Simulation summary

formula & functional & remark & defect formation energy in the neutral charge state, with the chemical potential set by F2 gas [eV] \\
\hline
fluorine adatom on a free-standing trigonal-prismatic (2H) WSe2 monolayer & HSE06 & not checked against measurements & -0.40 \\